Calculated properties

[hybrid DFT (HSE06)] Ni2CuAl (space group No. 69): V/N = 11.3 Å³ per atom
[DFT-PBEsol] InAlPSb (space group No. 25), using the InGaPSb cell parameters: lowest zone-centre optic mode frequency (negative when imaginary) = 30.28 cm^-1
[WC] Ta3NbW4 (space group No. 123): density of electronic states g(E) within roughly 0.2 eV on either side of the Fermi level = 0.705 states/eV per atom
[HISS] 8H-SiC, external pressure of 6 GPa: computed electronic band gap = 3.18 eV; vs expt.: SiC (8H, P63mc) at ambient pressure: band gap 2.86 eV (indirect, exciton gap)